Boltzmann equation in PET-MAD, on a structure that the potential relaxed and DFT didn't predicts that LiCu<sub>2</sub>VS<sub>4</sub> (#111) (temperature: 300) has a share of the lattice thermal conductivity that is tunnelling between modes at 300 K by the Boltzmann equation in a learned potential of 1.07 %, a share of the heat-carrying phonons' scattering that is by four-phonon collisions at 300 K by the Boltzmann equation in a learned potential of 14.9 %, a free path beyond which half of the heat is carried at 300 K by the Boltzmann equation in a learned potential of 82.0 nm, a lattice thermal conductivity along a at 300 K by the Boltzmann equation in a learned potential of 10.19 W/(m K), a lattice thermal conductivity along b at 300 K by the Boltzmann equation in a learned potential of 10.19 W/(m K) and a lattice thermal conductivity along c at 300 K by the Boltzmann equation in a learned potential of 3.45 W/(m K).
Boltzmann equation in PET-MAD, on a structure that the potential relaxed and DFT didn't gives NaCuO<sub>2</sub> (#12) (temperature: 300, grain: 50) a share of the lattice thermal conductivity that is tunnelling between modes at 300 K by the Boltzmann equation in a learned potential of 1.52 %, a share of the heat-carrying phonons' scattering that is by four-phonon collisions at 300 K by the Boltzmann equation in a learned potential of 13.6 %, a free path beyond which half of the heat is carried at 300 K by the Boltzmann equation in a learned potential of 26.3 nm, a lattice thermal conductivity along a at 300 K by the Boltzmann equation in a learned potential of 5.95 W/(m K), a lattice thermal conductivity along b at 300 K by the Boltzmann equation in a learned potential of 35.14 W/(m K) and a lattice thermal conductivity along c at 300 K by the Boltzmann equation in a learned potential of 7.75 W/(m K).
Boltzmann equation in PET-MAD, on a structure that the potential relaxed and DFT didn't gives In<sub>6</sub>MoO<sub>12</sub> (#148) (temperature: 300) a share of the lattice thermal conductivity that is tunnelling between modes at 300 K by the Boltzmann equation in a learned potential of 41.00 %, a share of the heat-carrying phonons' scattering that is by four-phonon collisions at 300 K by the Boltzmann equation in a learned potential of 8.0 %, a free path beyond which half of the heat is carried at 300 K by the Boltzmann equation in a learned potential of 6.6 nm, a lattice thermal conductivity along a at 300 K by the Boltzmann equation in a learned potential of 1.65 W/(m K), a lattice thermal conductivity along b at 300 K by the Boltzmann equation in a learned potential of 1.65 W/(m K) and a lattice thermal conductivity along c at 300 K by the Boltzmann equation in a learned potential of 2.37 W/(m K).
Boltzmann equation in PET-MAD, on a structure that the potential relaxed and DFT didn't predicts that In<sub>2</sub>Si<sub>2</sub>O<sub>7</sub> (#227) (temperature: 300) has a share of the lattice thermal conductivity that is tunnelling between modes at 300 K by the Boltzmann equation in a learned potential of 24.95 %, a share of the heat-carrying phonons' scattering that is by four-phonon collisions at 300 K by the Boltzmann equation in a learned potential of 7.2 %, a free path beyond which half of the heat is carried at 300 K by the Boltzmann equation in a learned potential of 3.8 nm, a lattice thermal conductivity along a at 300 K by the Boltzmann equation in a learned potential of 3.94 W/(m K), a lattice thermal conductivity along b at 300 K by the Boltzmann equation in a learned potential of 3.94 W/(m K) and a lattice thermal conductivity along c at 300 K by the Boltzmann equation in a learned potential of 3.94 W/(m K).
Boltzmann equation in PET-MAD, on a structure that the potential relaxed and DFT didn't predicts that Be4AlAsPo4 (R3m) (temperature: 300) has a share of the lattice thermal conductivity that is tunnelling between modes at 300 K by the Boltzmann equation in a learned potential of 0.00 %, a share of the heat-carrying phonons' scattering that is by four-phonon collisions at 300 K by the Boltzmann equation in a learned potential of 13.0 %, a free path beyond which half of the heat is carried at 300 K by the Boltzmann equation in a learned potential of 140.6 nm, a lattice thermal conductivity along a at 300 K by the Boltzmann equation in a learned potential of 41.26 W/(m K), a lattice thermal conductivity along b at 300 K by the Boltzmann equation in a learned potential of 41.26 W/(m K) and a lattice thermal conductivity along c at 300 K by the Boltzmann equation in a learned potential of 20.13 W/(m K).
Boltzmann equation in PET-MAD, on a structure that the potential relaxed and DFT didn't gives InBr<sub>3</sub> (#166) (temperature: 300) a share of the lattice thermal conductivity that is tunnelling between modes at 300 K by the Boltzmann equation in a learned potential of 15.82 %, a share of the heat-carrying phonons' scattering that is by four-phonon collisions at 300 K by the Boltzmann equation in a learned potential of 13.4 %, a free path beyond which half of the heat is carried at 300 K by the Boltzmann equation in a learned potential of 28.5 nm, a lattice thermal conductivity along a at 300 K by the Boltzmann equation in a learned potential of 0.55 W/(m K), a lattice thermal conductivity along b at 300 K by the Boltzmann equation in a learned potential of 0.55 W/(m K) and a lattice thermal conductivity along c at 300 K by the Boltzmann equation in a learned potential of 1.34 W/(m K).
Boltzmann equation in PET-MAD, on a structure that the potential relaxed and DFT didn't gives CsHgScTe3 (Cmcm) (temperature: 300) a share of the lattice thermal conductivity that is tunnelling between modes at 300 K by the Boltzmann equation in a learned potential of 15.18 %, a share of the heat-carrying phonons' scattering that is by four-phonon collisions at 300 K by the Boltzmann equation in a learned potential of 15.2 %, a free path beyond which half of the heat is carried at 300 K by the Boltzmann equation in a learned potential of 6.0 nm, a lattice thermal conductivity along a at 300 K by the Boltzmann equation in a learned potential of 0.96 W/(m K), a lattice thermal conductivity along b at 300 K by the Boltzmann equation in a learned potential of 0.25 W/(m K) and a lattice thermal conductivity along c at 300 K by the Boltzmann equation in a learned potential of 0.69 W/(m K).
Boltzmann equation in PET-MAD, on a structure that the potential relaxed and DFT didn't gives Lu<sub>2</sub>Sn<sub>2</sub>O<sub>7</sub> (#227) (temperature: 300) a share of the lattice thermal conductivity that is tunnelling between modes at 300 K by the Boltzmann equation in a learned potential of 17.72 %, a share of the heat-carrying phonons' scattering that is by four-phonon collisions at 300 K by the Boltzmann equation in a learned potential of 14.9 %, a free path beyond which half of the heat is carried at 300 K by the Boltzmann equation in a learned potential of 21.8 nm, a lattice thermal conductivity along a at 300 K by the Boltzmann equation in a learned potential of 3.13 W/(m K), a lattice thermal conductivity along b at 300 K by the Boltzmann equation in a learned potential of 3.13 W/(m K) and a lattice thermal conductivity along c at 300 K by the Boltzmann equation in a learned potential of 3.13 W/(m K).
Boltzmann equation in PET-MAD, on a structure that the potential relaxed and DFT didn't gives BeZn2GeP2Se2 (P-4m2) (temperature: 300) a share of the lattice thermal conductivity that is tunnelling between modes at 300 K by the Boltzmann equation in a learned potential of 0.24 %, a share of the heat-carrying phonons' scattering that is by four-phonon collisions at 300 K by the Boltzmann equation in a learned potential of 7.8 %, a free path beyond which half of the heat is carried at 300 K by the Boltzmann equation in a learned potential of 271.8 nm, a lattice thermal conductivity along a at 300 K by the Boltzmann equation in a learned potential of 34.18 W/(m K), a lattice thermal conductivity along b at 300 K by the Boltzmann equation in a learned potential of 34.18 W/(m K) and a lattice thermal conductivity along c at 300 K by the Boltzmann equation in a learned potential of 21.73 W/(m K).
Boltzmann equation in PET-MAD, on a structure that the potential relaxed and DFT didn't predicts that rocksaline MgWN<sub>2</sub> (temperature: 300) has a share of the lattice thermal conductivity that is tunnelling between modes at 300 K by the Boltzmann equation in a learned potential of 0.23 %, a share of the heat-carrying phonons' scattering that is by four-phonon collisions at 300 K by the Boltzmann equation in a learned potential of 4.0 %, a free path beyond which half of the heat is carried at 300 K by the Boltzmann equation in a learned potential of 106.8 nm, a lattice thermal conductivity along a at 300 K by the Boltzmann equation in a learned potential of 85.10 W/(m K), a lattice thermal conductivity along b at 300 K by the Boltzmann equation in a learned potential of 85.10 W/(m K) and a lattice thermal conductivity along c at 300 K by the Boltzmann equation in a learned potential of 33.71 W/(m K).
Boltzmann equation in PET-MAD, on a structure that the potential relaxed and DFT didn't gives HfSnO<sub>4</sub> (#65) (temperature: 300, grain: 20) a share of the lattice thermal conductivity that is tunnelling between modes at 300 K by the Boltzmann equation in a learned potential of 1.00 %, a share of the heat-carrying phonons' scattering that is by four-phonon collisions at 300 K by the Boltzmann equation in a learned potential of 4.0 %, a free path beyond which half of the heat is carried at 300 K by the Boltzmann equation in a learned potential of 69.9 nm, a lattice thermal conductivity along a at 300 K by the Boltzmann equation in a learned potential of 24.69 W/(m K), a lattice thermal conductivity along b at 300 K by the Boltzmann equation in a learned potential of 26.56 W/(m K) and a lattice thermal conductivity along c at 300 K by the Boltzmann equation in a learned potential of 44.49 W/(m K).
Boltzmann equation in PET-MAD, on a structure that the potential relaxed and DFT didn't predicts that Sn<sub>3</sub>TeSe<sub>2</sub> (#14) (temperature: 300) has a share of the lattice thermal conductivity that is tunnelling between modes at 300 K by the Boltzmann equation in a learned potential of 10.31 %, a share of the heat-carrying phonons' scattering that is by four-phonon collisions at 300 K by the Boltzmann equation in a learned potential of 10.9 %, a free path beyond which half of the heat is carried at 300 K by the Boltzmann equation in a learned potential of 13.6 nm, a lattice thermal conductivity along a at 300 K by the Boltzmann equation in a learned potential of 1.43 W/(m K), a lattice thermal conductivity along b at 300 K by the Boltzmann equation in a learned potential of 0.44 W/(m K) and a lattice thermal conductivity along c at 300 K by the Boltzmann equation in a learned potential of 1.40 W/(m K).
Boltzmann equation in PET-MAD, on a structure that the potential relaxed and DFT didn't predicts that CsLaZnTe3 (Cmcm) (temperature: 300) has a share of the lattice thermal conductivity that is tunnelling between modes at 300 K by the Boltzmann equation in a learned potential of 11.28 %, a share of the heat-carrying phonons' scattering that is by four-phonon collisions at 300 K by the Boltzmann equation in a learned potential of 13.6 %, a free path beyond which half of the heat is carried at 300 K by the Boltzmann equation in a learned potential of 7.8 nm, a lattice thermal conductivity along a at 300 K by the Boltzmann equation in a learned potential of 1.13 W/(m K), a lattice thermal conductivity along b at 300 K by the Boltzmann equation in a learned potential of 0.22 W/(m K) and a lattice thermal conductivity along c at 300 K by the Boltzmann equation in a learned potential of 0.65 W/(m K).
Boltzmann equation in PET-MAD, on a structure that the potential relaxed and DFT didn't predicts that RbAuAl2Te4 (C2/c) (temperature: 300) has a share of the lattice thermal conductivity that is tunnelling between modes at 300 K by the Boltzmann equation in a learned potential of 51.05 %, a share of the heat-carrying phonons' scattering that is by four-phonon collisions at 300 K by the Boltzmann equation in a learned potential of 13.8 %, a free path beyond which half of the heat is carried at 300 K by the Boltzmann equation in a learned potential of 10.4 nm, a lattice thermal conductivity along a at 300 K by the Boltzmann equation in a learned potential of 0.28 W/(m K), a lattice thermal conductivity along b at 300 K by the Boltzmann equation in a learned potential of 0.20 W/(m K) and a lattice thermal conductivity along c at 300 K by the Boltzmann equation in a learned potential of 0.23 W/(m K).
Boltzmann equation in PET-MAD, on a structure that the potential relaxed and DFT didn't gives Zn<sub>2</sub>W<sub>3</sub>O<sub>8</sub> (#186) (temperature: 300, grain: 50) a share of the lattice thermal conductivity that is tunnelling between modes at 300 K by the Boltzmann equation in a learned potential of 1.62 %, a share of the heat-carrying phonons' scattering that is by four-phonon collisions at 300 K by the Boltzmann equation in a learned potential of 6.0 %, a free path beyond which half of the heat is carried at 300 K by the Boltzmann equation in a learned potential of 75.2 nm, a lattice thermal conductivity along a at 300 K by the Boltzmann equation in a learned potential of 14.66 W/(m K), a lattice thermal conductivity along b at 300 K by the Boltzmann equation in a learned potential of 14.66 W/(m K) and a lattice thermal conductivity along c at 300 K by the Boltzmann equation in a learned potential of 6.90 W/(m K).
Boltzmann equation in PET-MAD, on a structure that the potential relaxed and DFT didn't gives ordered Mg<sub>0.5</sub>Cd<sub>0.5</sub>Sb (#19) (temperature: 300) a share of the lattice thermal conductivity that is tunnelling between modes at 300 K by the Boltzmann equation in a learned potential of 7.00 %, a share of the heat-carrying phonons' scattering that is by four-phonon collisions at 300 K by the Boltzmann equation in a learned potential of 9.0 %, a free path beyond which half of the heat is carried at 300 K by the Boltzmann equation in a learned potential of 66.8 nm, a lattice thermal conductivity along a at 300 K by the Boltzmann equation in a learned potential of 1.65 W/(m K), a lattice thermal conductivity along b at 300 K by the Boltzmann equation in a learned potential of 1.42 W/(m K) and a lattice thermal conductivity along c at 300 K by the Boltzmann equation in a learned potential of 1.50 W/(m K).
Boltzmann equation in PET-MAD, on a structure that the potential relaxed and DFT didn't gives Co<sub>2</sub>OsGe<sub>4</sub> (#88) (temperature: 300) a share of the lattice thermal conductivity that is tunnelling between modes at 300 K by the Boltzmann equation in a learned potential of 14.00 %, a share of the heat-carrying phonons' scattering that is by four-phonon collisions at 300 K by the Boltzmann equation in a learned potential of 16.0 %, a free path beyond which half of the heat is carried at 300 K by the Boltzmann equation in a learned potential of 16.6 nm, a lattice thermal conductivity along a at 300 K by the Boltzmann equation in a learned potential of 2.41 W/(m K), a lattice thermal conductivity along b at 300 K by the Boltzmann equation in a learned potential of 2.41 W/(m K) and a lattice thermal conductivity along c at 300 K by the Boltzmann equation in a learned potential of 2.17 W/(m K).
Boltzmann equation in PET-MAD, on a structure that the potential relaxed and DFT didn't gives Li<sub>2</sub>CuSb (#216) (temperature: 300) a share of the lattice thermal conductivity that is tunnelling between modes at 300 K by the Boltzmann equation in a learned potential of 4.95 %, a share of the heat-carrying phonons' scattering that is by four-phonon collisions at 300 K by the Boltzmann equation in a learned potential of 26.9 %, a free path beyond which half of the heat is carried at 300 K by the Boltzmann equation in a learned potential of 14.9 nm, a lattice thermal conductivity along a at 300 K by the Boltzmann equation in a learned potential of 4.41 W/(m K), a lattice thermal conductivity along b at 300 K by the Boltzmann equation in a learned potential of 4.41 W/(m K) and a lattice thermal conductivity along c at 300 K by the Boltzmann equation in a learned potential of 4.41 W/(m K).
Boltzmann equation in PET-MAD, on a structure that the potential relaxed and DFT didn't gives Al<sub>4</sub>CON<sub>2</sub> (#121) (temperature: 300) a share of the lattice thermal conductivity that is tunnelling between modes at 300 K by the Boltzmann equation in a learned potential of 0.36 %, a share of the heat-carrying phonons' scattering that is by four-phonon collisions at 300 K by the Boltzmann equation in a learned potential of 3.4 %, a free path beyond which half of the heat is carried at 300 K by the Boltzmann equation in a learned potential of 79.4 nm, a lattice thermal conductivity along a at 300 K by the Boltzmann equation in a learned potential of 89.88 W/(m K), a lattice thermal conductivity along b at 300 K by the Boltzmann equation in a learned potential of 89.88 W/(m K) and a lattice thermal conductivity along c at 300 K by the Boltzmann equation in a learned potential of 84.86 W/(m K).
Boltzmann equation in PET-MAD, on a structure that the potential relaxed and DFT didn't gives HgIn<sub>2</sub>Te<sub>4</sub> (#112) (temperature: 300) a share of the lattice thermal conductivity that is tunnelling between modes at 300 K by the Boltzmann equation in a learned potential of 3.71 %, a share of the heat-carrying phonons' scattering that is by four-phonon collisions at 300 K by the Boltzmann equation in a learned potential of 15.4 %, a free path beyond which half of the heat is carried at 300 K by the Boltzmann equation in a learned potential of 68.8 nm, a lattice thermal conductivity along a at 300 K by the Boltzmann equation in a learned potential of 1.82 W/(m K), a lattice thermal conductivity along b at 300 K by the Boltzmann equation in a learned potential of 1.82 W/(m K) and a lattice thermal conductivity along c at 300 K by the Boltzmann equation in a learned potential of 1.78 W/(m K).
Boltzmann equation in PET-MAD, on a structure that the potential relaxed and DFT didn't gives KLa<sub>2</sub>Ga<sub>3</sub>GeAs<sub>4</sub>O<sub>2</sub> (#11) (temperature: 300) a share of the lattice thermal conductivity that is tunnelling between modes at 300 K by the Boltzmann equation in a learned potential of 5.19 %, a share of the heat-carrying phonons' scattering that is by four-phonon collisions at 300 K by the Boltzmann equation in a learned potential of 7.2 %, a free path beyond which half of the heat is carried at 300 K by the Boltzmann equation in a learned potential of 26.0 nm, a lattice thermal conductivity along a at 300 K by the Boltzmann equation in a learned potential of 5.87 W/(m K), a lattice thermal conductivity along b at 300 K by the Boltzmann equation in a learned potential of 6.66 W/(m K) and a lattice thermal conductivity along c at 300 K by the Boltzmann equation in a learned potential of 2.20 W/(m K).
Boltzmann equation in PET-MAD, on a structure that the potential relaxed and DFT didn't predicts that MgZn<sub>2</sub>O<sub>3</sub> (#44) (temperature: 300) has a share of the lattice thermal conductivity that is tunnelling between modes at 300 K by the Boltzmann equation in a learned potential of 0.40 %, a share of the heat-carrying phonons' scattering that is by four-phonon collisions at 300 K by the Boltzmann equation in a learned potential of 7.5 %, a free path beyond which half of the heat is carried at 300 K by the Boltzmann equation in a learned potential of 116.3 nm, a lattice thermal conductivity along a at 300 K by the Boltzmann equation in a learned potential of 39.82 W/(m K), a lattice thermal conductivity along b at 300 K by the Boltzmann equation in a learned potential of 32.41 W/(m K) and a lattice thermal conductivity along c at 300 K by the Boltzmann equation in a learned potential of 34.14 W/(m K).
Boltzmann equation in PET-MAD, on a structure that the potential relaxed and DFT didn't predicts that Be2BPN4 (I-4) (temperature: 300) has a share of the lattice thermal conductivity that is tunnelling between modes at 300 K by the Boltzmann equation in a learned potential of 0.03 %, a share of the heat-carrying phonons' scattering that is by four-phonon collisions at 300 K by the Boltzmann equation in a learned potential of 1.7 %, a free path beyond which half of the heat is carried at 300 K by the Boltzmann equation in a learned potential of 210.0 nm, a lattice thermal conductivity along a at 300 K by the Boltzmann equation in a learned potential of 256.99 W/(m K), a lattice thermal conductivity along b at 300 K by the Boltzmann equation in a learned potential of 256.99 W/(m K) and a lattice thermal conductivity along c at 300 K by the Boltzmann equation in a learned potential of 263.94 W/(m K).
Boltzmann equation in PET-MAD, on a structure that the potential relaxed and DFT didn't predicts that LaCuO<sub>2</sub> (#166) (temperature: 300, grain: 20) has a share of the lattice thermal conductivity that is tunnelling between modes at 300 K by the Boltzmann equation in a learned potential of 0.86 %, a share of the heat-carrying phonons' scattering that is by four-phonon collisions at 300 K by the Boltzmann equation in a learned potential of 20.1 %, a free path beyond which half of the heat is carried at 300 K by the Boltzmann equation in a learned potential of 153.6 nm, a lattice thermal conductivity along a at 300 K by the Boltzmann equation in a learned potential of 13.84 W/(m K), a lattice thermal conductivity along b at 300 K by the Boltzmann equation in a learned potential of 13.84 W/(m K) and a lattice thermal conductivity along c at 300 K by the Boltzmann equation in a learned potential of 15.81 W/(m K).
Boltzmann equation in PET-MAD, on a structure that the potential relaxed and DFT didn't predicts that ZnWN<sub>2</sub> (#186) (temperature: 300) has a share of the lattice thermal conductivity that is tunnelling between modes at 300 K by the Boltzmann equation in a learned potential of 0.46 %, a share of the heat-carrying phonons' scattering that is by four-phonon collisions at 300 K by the Boltzmann equation in a learned potential of 7.3 %, a free path beyond which half of the heat is carried at 300 K by the Boltzmann equation in a learned potential of 40.6 nm, a lattice thermal conductivity along a at 300 K by the Boltzmann equation in a learned potential of 32.25 W/(m K), a lattice thermal conductivity along b at 300 K by the Boltzmann equation in a learned potential of 32.25 W/(m K) and a lattice thermal conductivity along c at 300 K by the Boltzmann equation in a learned potential of 10.34 W/(m K).
Boltzmann equation in PET-MAD, on a structure that the potential relaxed and DFT didn't gives Li2HgSnTe4 (I-42m) (temperature: 300) a share of the lattice thermal conductivity that is tunnelling between modes at 300 K by the Boltzmann equation in a learned potential of 2.52 %, a share of the heat-carrying phonons' scattering that is by four-phonon collisions at 300 K by the Boltzmann equation in a learned potential of 25.5 %, a free path beyond which half of the heat is carried at 300 K by the Boltzmann equation in a learned potential of 78.3 nm, a lattice thermal conductivity along a at 300 K by the Boltzmann equation in a learned potential of 2.22 W/(m K), a lattice thermal conductivity along b at 300 K by the Boltzmann equation in a learned potential of 2.22 W/(m K) and a lattice thermal conductivity along c at 300 K by the Boltzmann equation in a learned potential of 1.41 W/(m K).
Boltzmann equation in PET-MAD, on a structure that the potential relaxed and DFT didn't predicts that CuPd<sub>4</sub>O<sub>5</sub> (#15) (temperature: 300) has a share of the lattice thermal conductivity that is tunnelling between modes at 300 K by the Boltzmann equation in a learned potential of 1.00 %, a share of the heat-carrying phonons' scattering that is by four-phonon collisions at 300 K by the Boltzmann equation in a learned potential of 9.0 %, a free path beyond which half of the heat is carried at 300 K by the Boltzmann equation in a learned potential of 107.6 nm, a lattice thermal conductivity along a at 300 K by the Boltzmann equation in a learned potential of 30.28 W/(m K), a lattice thermal conductivity along b at 300 K by the Boltzmann equation in a learned potential of 31.86 W/(m K) and a lattice thermal conductivity along c at 300 K by the Boltzmann equation in a learned potential of 35.93 W/(m K).
Boltzmann equation in PET-MAD, on a structure that the potential relaxed and DFT didn't gives PdGe<sub>2</sub>O<sub>6</sub> (#162) (temperature: 300) a share of the lattice thermal conductivity that is tunnelling between modes at 300 K by the Boltzmann equation in a learned potential of 1.13 %, a share of the heat-carrying phonons' scattering that is by four-phonon collisions at 300 K by the Boltzmann equation in a learned potential of 2.0 %, a free path beyond which half of the heat is carried at 300 K by the Boltzmann equation in a learned potential of 82.6 nm, a lattice thermal conductivity along a at 300 K by the Boltzmann equation in a learned potential of 32.84 W/(m K), a lattice thermal conductivity along b at 300 K by the Boltzmann equation in a learned potential of 32.84 W/(m K) and a lattice thermal conductivity along c at 300 K by the Boltzmann equation in a learned potential of 34.02 W/(m K).
Boltzmann equation in PET-MAD, on a structure that the potential relaxed and DFT didn't gives LiLaZnP<sub>2</sub> (#156) (temperature: 300) a share of the lattice thermal conductivity that is tunnelling between modes at 300 K by the Boltzmann equation in a learned potential of 1.88 %, a share of the heat-carrying phonons' scattering that is by four-phonon collisions at 300 K by the Boltzmann equation in a learned potential of 9.2 %, a free path beyond which half of the heat is carried at 300 K by the Boltzmann equation in a learned potential of 47.8 nm, a lattice thermal conductivity along a at 300 K by the Boltzmann equation in a learned potential of 4.36 W/(m K), a lattice thermal conductivity along b at 300 K by the Boltzmann equation in a learned potential of 4.36 W/(m K) and a lattice thermal conductivity along c at 300 K by the Boltzmann equation in a learned potential of 4.61 W/(m K).
Boltzmann equation in PET-MAD, on a structure that the potential relaxed and DFT didn't predicts that La2Se3O10 (C2/c) (temperature: 300) has a share of the lattice thermal conductivity that is tunnelling between modes at 300 K by the Boltzmann equation in a learned potential of 36.35 %, a share of the heat-carrying phonons' scattering that is by four-phonon collisions at 300 K by the Boltzmann equation in a learned potential of 20.1 %, a free path beyond which half of the heat is carried at 300 K by the Boltzmann equation in a learned potential of 5.6 nm, a lattice thermal conductivity along a at 300 K by the Boltzmann equation in a learned potential of 0.98 W/(m K), a lattice thermal conductivity along b at 300 K by the Boltzmann equation in a learned potential of 1.12 W/(m K) and a lattice thermal conductivity along c at 300 K by the Boltzmann equation in a learned potential of 0.83 W/(m K).
Boltzmann equation in PET-MAD, on a structure that the potential relaxed and DFT didn't gives KAl11O17 (R3m) (temperature: 300) a share of the lattice thermal conductivity that is tunnelling between modes at 300 K by the Boltzmann equation in a learned potential of 12.86 %, a share of the heat-carrying phonons' scattering that is by four-phonon collisions at 300 K by the Boltzmann equation in a learned potential of 4.1 %, a free path beyond which half of the heat is carried at 300 K by the Boltzmann equation in a learned potential of 11.8 nm, a lattice thermal conductivity along a at 300 K by the Boltzmann equation in a learned potential of 8.05 W/(m K), a lattice thermal conductivity along b at 300 K by the Boltzmann equation in a learned potential of 8.05 W/(m K) and a lattice thermal conductivity along c at 300 K by the Boltzmann equation in a learned potential of 3.34 W/(m K).
Boltzmann equation in PET-MAD, on a structure that the potential relaxed and DFT didn't gives BaBe<sub>5</sub>As<sub>2</sub>P<sub>2</sub> (#119) (temperature: 300) a share of the lattice thermal conductivity that is tunnelling between modes at 300 K by the Boltzmann equation in a learned potential of 5.55 %, a share of the heat-carrying phonons' scattering that is by four-phonon collisions at 300 K by the Boltzmann equation in a learned potential of 6.9 %, a free path beyond which half of the heat is carried at 300 K by the Boltzmann equation in a learned potential of 12.3 nm, a lattice thermal conductivity along a at 300 K by the Boltzmann equation in a learned potential of 7.47 W/(m K), a lattice thermal conductivity along b at 300 K by the Boltzmann equation in a learned potential of 7.47 W/(m K) and a lattice thermal conductivity along c at 300 K by the Boltzmann equation in a learned potential of 2.49 W/(m K).